According to r2SCAN, tetragonal Ir2VSi (P4/mmm) has a stiffness matrix element C11 of 542 GPa, a stiffness matrix element C12 of 91.9 GPa, a stiffness matrix element C13 of 144 GPa, a stiffness matrix element C33 of 464 GPa, a stiffness matrix element C44 of 143 GPa and a stiffness matrix element C66 of 109 GPa.
According to r2SCAN, monoclinic Y2RhCu2 (C2/m) has a stiffness matrix element C46 of 1.7 GPa.
According to r²SCAN+rVV10, monoclinic NH4BAsO4F (Cc) has a stiffness matrix element C11 of 71.7 GPa, a stiffness matrix element C12 of 41.1 GPa, a stiffness matrix element C13 of 21.7 GPa, a stiffness matrix element C22 of 107 GPa, a stiffness matrix element C23 of 19.7 GPa and a stiffness matrix element C33 of 53.5 GPa.
According to r2SCAN, triclinic Ag8AlSn2 (P-1) has a stiffness matrix element C44 of 21.7 GPa, a stiffness matrix element C55 of 27.4 GPa, a stiffness matrix element C66 of 21.0 GPa, a stiffness matrix element C14 of 0.6 GPa, a stiffness matrix element C15 of 11.5 GPa and a stiffness matrix element C16 of -9.5 GPa.
At the r²SCAN+rVV10 level, triclinic C10H12N4O5S (P1) shows a stiffness matrix element C45 of -3.2 GPa, a stiffness matrix element C46 of -3.9 GPa and a stiffness matrix element C56 of 4.5 GPa.
At the r²SCAN+U level, Na2NiCrF7 (Imma) shows a stiffness matrix element C44 of 44.2 GPa, a stiffness matrix element C55 of 30.5 GPa and a stiffness matrix element C66 of 41.9 GPa.
At the r2SCAN level, monoclinic BaB4O6F2 (P2_1/c) shows a stiffness matrix element C11 of 185 GPa, a stiffness matrix element C12 of 17.7 GPa, a stiffness matrix element C13 of 25.9 GPa, a stiffness matrix element C22 of 45.6 GPa, a stiffness matrix element C23 of 18.1 GPa and a stiffness matrix element C33 of 191 GPa.
According to r²SCAN+rVV10, MnPSe4 (C2/m) has a stiffness matrix element C46 of -6.8 GPa.
According to r2SCAN, Zr3Zn2 (P4/mmm) has a stiffness matrix element C11 of 155 GPa, a stiffness matrix element C12 of 78.3 GPa, a stiffness matrix element C13 of 93.1 GPa, a stiffness matrix element C33 of 134 GPa, a stiffness matrix element C44 of 76.7 GPa and a stiffness matrix element C66 of 57.6 GPa.
At the r²SCAN+rVV10 level, orthorhombic ordered InSb0.75P0.25 (Pmm2) shows a stiffness matrix element C11 of 87.9 GPa, a stiffness matrix element C12 of 22.7 GPa, a stiffness matrix element C13 of 39.6 GPa, a stiffness matrix element C22 of 89.8 GPa, a stiffness matrix element C23 of 39.7 GPa and a stiffness matrix element C33 of 71.6 GPa.
At the r2SCAN level, monoclinic LaNiGa (P2_1/c) shows a stiffness matrix element C11 of 92.5 GPa, a stiffness matrix element C12 of 47.4 GPa, a stiffness matrix element C13 of 44.0 GPa, a stiffness matrix element C22 of 107 GPa, a stiffness matrix element C23 of 45.4 GPa and a stiffness matrix element C33 of 115 GPa.
According to r2SCAN, Hf3Pd2CuZn3 (P-62m) has a stiffness matrix element C11 of 209 GPa, a stiffness matrix element C12 of 102 GPa, a stiffness matrix element C13 of 131 GPa, a stiffness matrix element C33 of 161 GPa and a stiffness matrix element C44 of 77.8 GPa.
According to r²SCAN+U, BaCo3V2O8(OH)2 (R-3m) has a stiffness matrix element C11 of 146 GPa, a stiffness matrix element C12 of 65.3 GPa, a stiffness matrix element C13 of 65.3 GPa, a stiffness matrix element C33 of 192 GPa, a stiffness matrix element C44 of 28.7 GPa and a stiffness matrix element C14 of 1.3 GPa.
According to r2SCAN, triclinic Ba13In2 (P-1) has a stiffness matrix element C24 of 1.2 GPa, a stiffness matrix element C25 of 1.1 GPa, a stiffness matrix element C26 of 1.2 GPa, a stiffness matrix element C34 of 1.1 GPa, a stiffness matrix element C35 of -2.3 GPa and a stiffness matrix element C36 of -1.0 GPa.
At the r2SCAN level, orthorhombic Y2Fe3 (Cmce) shows a stiffness matrix element C11 of 115 GPa, a stiffness matrix element C12 of 59.2 GPa, a stiffness matrix element C13 of 60.9 GPa, a stiffness matrix element C22 of 109 GPa, a stiffness matrix element C23 of 45.7 GPa and a stiffness matrix element C33 of 117 GPa.
According to r2SCAN, Y2Pd3AuGa4 (P-4m2) has a stiffness matrix element C11 of 134 GPa, a stiffness matrix element C12 of 92.4 GPa, a stiffness matrix element C13 of 117 GPa, a stiffness matrix element C33 of 138 GPa, a stiffness matrix element C44 of 35.9 GPa and a stiffness matrix element C66 of 23.3 GPa.
According to r2SCAN, monoclinic MnZr5N6 (C2/m) has a stiffness matrix element C11 of 444 GPa, a stiffness matrix element C12 of 138 GPa, a stiffness matrix element C13 of 153 GPa, a stiffness matrix element C22 of 448 GPa, a stiffness matrix element C23 of 156 GPa and a stiffness matrix element C33 of 424 GPa.
According to r2SCAN, triclinic Sn2P2O7 has a stiffness matrix element C24 of 3.5 GPa, a stiffness matrix element C25 of -2.7 GPa, a stiffness matrix element C26 of -9.0 GPa, a stiffness matrix element C34 of -4.3 GPa, a stiffness matrix element C35 of -8.6 GPa and a stiffness matrix element C36 of -5.3 GPa.
At the r²SCAN+rVV10 level, BiTeSe4 (P2/m) shows a stiffness matrix element C44 of 12.1 GPa, a stiffness matrix element C55 of 8.0 GPa, a stiffness matrix element C66 of 13.3 GPa, a stiffness matrix element C15 of 0.7 GPa, a stiffness matrix element C25 of -7.5 GPa and a stiffness matrix element C35 of -6.8 GPa.
At the r²SCAN+U level, rhombohedral SrNi(SO4)2 (R-3) shows a stiffness matrix element C15 of 1.6 GPa.
At the r²SCAN+rVV10 level, monoclinic Sn2GeS4 (P2_1/c) shows a stiffness matrix element C46 of 2.7 GPa.
According to r2SCAN, tetragonal TiS2 (I4/m) (remark: elastically unstable) has a stiffness matrix element C11 of 55.3 GPa, a stiffness matrix element C12 of 46.3 GPa, a stiffness matrix element C13 of 25.8 GPa, a stiffness matrix element C33 of 132 GPa, a stiffness matrix element C44 of 36.7 GPa and a stiffness matrix element C66 of 12.2 GPa.
According to r2SCAN, NbCo6Al5 (Cmmm) has a stiffness matrix element C11 of 341 GPa, a stiffness matrix element C12 of 67.2 GPa, a stiffness matrix element C13 of 118 GPa, a stiffness matrix element C22 of 344 GPa, a stiffness matrix element C23 of 110 GPa and a stiffness matrix element C33 of 335 GPa.
According to r2SCAN, hexagonal MoMn2 (P6_3/mmc) has a stiffness matrix element C11 of 235 GPa, a stiffness matrix element C12 of 9.6 GPa, a stiffness matrix element C13 of 45.4 GPa, a stiffness matrix element C33 of 301 GPa and a stiffness matrix element C44 of 88.9 GPa.